rutile titanium dioxide (space group P4<sub>2</sub>/mnm), Al<sub>Ti</sub>-Mg<sub>Ti</sub> associate, charge 0, spin 1/2, about C1 symmetry, nucleus: Ti with 6 O at 1.79 to 2.23 Å, 2.23 Å from the atom with the most spin by HSE06 (remark: a lower, rearranged state exists) -> isotropic HFCC of titanium-47 0.87 MHz, dipolar hyperfine constant T for ⁴⁷Ti (A∥ = a<sub>iso</sub> + 2T) -0.12 MHz, ⁴⁷Ti quadrupolar coupling constant -46.5 MHz, asymmetry parameter of the electric-field-gradient (EFG) tensor 0.57, N↑ − N↓ in the atom's Voronoi cell -0.004 electrons, N<sub>p</sub>↑ − N<sub>p</sub>↓ in the atom's PAW sphere -0.001 electrons
vapor-phase conversion of RhH(CO)<sub>3</sub> into RhH<sub>2</sub>(PH<sub>2</sub>)(CO)<sub>3</sub> via PH<sub>3</sub> oxidative addition by CCSD(T)//ωB97X-D3(BJ) (remark: the same calculation in ωB97M-V missed its lab check on transition metals' reaction enthalpies) -> 298 K reaction enthalpy -23.6 kJ mol⁻¹
β-Si<sub>3</sub>N<sub>4</sub>(0001) with OH and NH coverages of 6.0 and 6.0 nm⁻², gain peak (mostly the antisymmetric deformation of CH3 bonded to N; the highest in wavenumber of 3 such) in the infrared difference spectrum (after less before, reacting groups only, field normal to the surface, 20 cm-1 line width) of the step O-H* + Hf(NMe2)4 → O-Hf(NMe2)3* + HNMe2, cell covering 1.5 square nanometres by r²SCAN+rVV10 (remark: not checked against measurements; the product may have lower forms) -> IR intensity gain per cell, expressed as a single line of equal peak height 8.8 km/mol
alpha-quartz silica, Hf<sub>Si</sub>-Zr<sub>Si</sub> associate, charge +1, spin 1/2, about C1 symmetry, nucleus: Si with 4 O at 1.60 to 1.62 Å, 3.28 Å from the atom with the most spin by DD-PBE0 on HSE06 geometries (remark: the isotropic part lacks core polarization) -> ²⁹Si isotropic hyperfine coupling constant 1.31 MHz, axial spin-dipolar term b of the ²⁹Si A-tensor (A∥ = a<sub>iso</sub> + 2b) -0.44 MHz